Computed values

the reaction Rh(acac)(cod)* + O* → Rh(cyclo[CCH2CH2CHCHCH2CH2CH])(acac)* + OH* on Rh(100) (acac: acetylacetonate, cod: 1,5-cyclooctadiene) was studied in r²SCAN+rVV10//rev-vdW-DF2 (remark: the same calculation in rev-vdW-DF2 missed its lab check), where its barrier height from the separately adsorbed reactants equals 0.54 eV.